formula & space group & system & method & remark & result \\
\hline
Ti5TaSb2 & P-4m2 & - & MS2 & doubtful: it includes the strain energy of another functional's geometry & formation energy -0.4 eV per atom \\
Ag₂Co₂In₃Sb₃ & P3m1, no. 156 & on the lattice of In3Cu2Co2Sb3 & optPBE-vdW & - & density of states within about 0.2 eV of the Fermi level 0.530 states/eV per atom \\
Lu₂SSe₂ & C2/m, no. 12 & C2/m order & DFT-r2SCAN & - & formation energy -2.2 eV per atom \\
FeLa₂O₆Sc & P6̄m2, no. 187 & - & DFT-HSE06 & - & magnetic moment 0.5 μB per atom \\
Cs₂PbTe₂ & Ibam, no. 72 & -1.2% biaxial strain in the (001) plane & DFT-HSE06 & - & lattice constant a 8.359 Å; lattice constant b 15.44 Å; lattice constant c 7.932 Å; density 4.726 g/cm³; mean distance to the nearest neighbour 3.414 Å; shortest distance from Te to its first shell of neighbours 3.147 Å \\
In₂SSe₂ & I4₁md, no. 109 & at 2 GPa & PET-OMat-S (machine-learned potential) & - & volume 32 Å³ per atom \\
MnSiSn₅V₂ & C2, no. 5 & +3.6% biaxial strain in the (001) plane & SCAN & - & density of states within about 0.2 eV of the Fermi level 0.582 states/eV per atom; spin polarisation near the Fermi level 1.32 %; largest spin moment on one atom 3.644 μB \\
α-tetrathiafulvalene (C6H4S4) & P21/c & +1.5% biaxial strain in the (001) plane, other dimensions held & rVV10 & doubtful & electron effective mass 1.58 electron masses \\
Pb₅S₃SnTe₃ & P3m1, no. 156 & - & DFT-r2SCAN & doubtful & electron effective mass 0.29 electron masses \\
Ni₇V & Fm3̄m, no. 225 & - & PET-OMat-S (machine-learned potential) & - & lowest optical phonon at the zone centre (negative if imaginary) 117.1 cm⁻¹ \\
O₂Se & I4₁/amd, no. 141 & - & BEEF-vdW & - & energy relative to the P1 structure 444.7 meV/atom \\
RuSeTe & P2/m, no. 10 & - & SCAN+rVV10 & - & formation energy -0.4 eV per atom \\
B1 CeS & - & - & DFT-r2SCAN & - & elastic constant C44 34.12 GPa; Poisson's ratio (Hill average) 0.241; longitudinal speed of sound in a polycrystal 5.170 km/s; transverse speed of sound in a polycrystal 3.021 km/s; elastic Debye temperature 350.9 K \\
ZrIr2Co & P4/mmm & - & HISS+SOC & - & volume 15 Å³ per atom \\
Cu₄Ge₂HgS₂Se₆Zn & Cm, no. 8 & -1.5% biaxial strain in the (001) plane & DFT-HSE06 & - & calculated band gap 0.9 eV \\
SSe₆Sn₄Te & P3m1, no. 156 & +1.5% uniaxial strain along [11-20] & r²SCAN+D3(BJ) & - & volume 27 Å³ per atom \\